compound; symmetry; theory; result
Ge1 H2 S1; Cm; DD-RSH-CAM; theoretical minimum direct band gap 3.972 eV
Ca2 Hg1 N1 Sb1; P4/mmm; rVV10; near-Fermi-level density of states (DOS, window half-width ≈ 0.2 eV) 0.321 states/eV per atom